Calculated properties

- Bi4As2S3 in No. 164: r2SCAN+rVV10 calculated band gap 0.79 eV
- Cd2ZnTe2Se in No. 36: G0W0 with spin-orbit coupling calculated band gap 1.80 eV
- Al5As3Se3 in No. 8: r²SCAN calculated band gap 1.85 eV
- Sr4Pt in No. 64: r²SCAN calculated band gap 0.00 eV